With GGA-PBE, we obtain for AlScGaInO₆ in R3 (remark: doubtful: it includes the strain energy of another functional's geometry) a mixing energy relative to InGaAl₂O₆ and InGaSc₂O₆ in the R3 structure of 17.17 meV atom⁻¹.
With GGA-PBEsol, we obtain for the neutral point defect Hf_{Cu} in MoSi2-type CuHf₂ (27-atom supercell) a mean density of states in a window of roughly ±0.4 eV centred on EF of 0.800 states/eV per atom.
Calculations on ZnMg₄HgS₄Se₂ in Cm with PW91 yield a conduction-band effective mass of 0.21 m_0.
Calculations on intermetallic Fe₂CoNi in P4/mmm with GGA-PBE yield a calculated bandgap of 0.00 eV.